First-principles data

| compound | space group | case | theory | remark | ionization potential [eV] |
|---|---|---|---|---|---|
| PtSn2S4Se2 | - | neutral sulfur monovacancy (site 2 of 4) in a sheet, 27-atom cell | HSE | doubtful | 5.95 |
| ScPbIO6 | P312 | (11-20) surface, 10.7 Å film | mBEEF | - | 7.54 |
| Ca2Cu2PAs | P-6m2 | (11-20) surface, 8.1 Å film | BEEF-vdW | - | 4.04 |
| Hg3Cd2S3Se2 | Imm2, orthorhombic | (010) surface plane, 8.5 Å film | r²SCAN | - | 5.77 |
| MoWSe2Te2 | Cm, monoclinic | two-dimensional crystal, 2 layers | r2SCAN+D3(BJ) | doubtful | 5.04 |
| Ga3BN2P2 | P3m1 | (11-20) surface, 6.7 Å film | r²SCAN | - | 5.44 |
| scheelite lutetium niobate | - | (001) surface plane, 8.1 Å film | GGA-PBEsol | - | 7.37 |
| IrAsTe | P21/c, monoclinic | (001) surface plane, 12.4 Å film | SCAN+rVV10 | - | 4.94 |
| SnTeS4 | Pmn21, orthorhombic | two-dimensional crystal, 4 layers | TPSS | - | 5.92 |
| Mg2SeTe | P4/mmm | (110) surface, 8.6 Å film | LDA | - | 5.44 |
| scheelite-type RbO4I | - | (001) surface plane, 12.9 Å film | HSE | - | 9.00 |
| CrCuBaAs2 | I-4m2, tetragonal | (100) surface plane, 4.1 Å film | HSE | - | 4.61 |
| cotunnite hafnium oxide | Pnma, orthorhombic | (010) surface plane, 9.9 Å film | HISS+SOC | - | 9.21 |
| SnFBr | P21/m, monoclinic | two-dimensional crystal, 1 layer | HSEsol | doubtful: the cells may differ in a second way, such as a distortion that only some of them made, so their differences needn't come from the stated change | 6.44 |
| CdInAsS | R3m | (11-20) surface, 12.7 Å film | GGA-PBEsol | - | 5.31 |
| SiGe | P21/m | (010) surface, 7.8 Å film, hydrogen-capped | MS-B86bl | - | 4.64 |
| NbBiBa2O6 | C2/m, monoclinic | (010) surface plane, 6.0 Å film | r²SCAN | - | 5.56 |
| CdBeSe2 | I-42d, tetragonal | (110) surface plane, 4.0 Å film | HLE16 | - | 7.57 |
| Al2InNAs2 | Cm, monoclinic | (010) surface plane, 7.5 Å film | r2SCAN+D3(BJ) | - | 5.26 |
| LaPTe | Pnma | (010) surface, 4.0 Å film | HSE | - | 5.56 |
| AlInS2 | C2/m, monoclinic | (110) surface plane, 10.1 Å film | GGA-PBEsol | - | 4.90 |
| ZnFrAs | P-6m2, hexagonal | (11-20) surface plane, 6.4 Å film | r²SCAN | - | 3.45 |
| InZnAsTe | R3m, rhombohedral | (11-20) surface plane, 4.3 Å film | r2SCAN+rVV10 | - | 5.42 |
| Rb3LuF6 | C2/m | (010) surface, 9.9 Å film | rev-vdW-DF2 | - | 6.57 |
| double perovskite RuNiLa2O6 | - | (010) surface plane, 5.6 Å film | HSE | doubtful: the run may have ended in a false, metastable or unconverged electronic or spin state | 5.39 |
| RhSbS | P213, cubic | (001) surface plane, 9.0 Å film | GGA-PBEsol | - | 4.87 |
| CsAuClF2 | C2/m | (100) surface, 9.4 Å film | r2SCAN+SOC | - | 5.80 |
| GaInSe3 | Cmc21, orthorhombic | two-dimensional crystal, 1 layer | rVV10 | - | 6.18 |
| Al2S2Se | C2/m, monoclinic | two-dimensional crystal, 2 layers | HSE06+D3 | - | 6.46 |
| Zn2SrCs2Se4 | C2/m, monoclinic | (010) surface plane, 8.5 Å film | WC | - | 3.79 |
| InSbSSe2 | - | neutral selenium monovacancy (next to 3 Sb) in a sheet, 35-atom cell | r2SCAN+D3(BJ) | doubtful | 5.36 |
| TlPbCsCl6 | P312, trigonal | (11-20) surface plane, 10.8 Å film | GGA-PBEsol | - | 7.02 |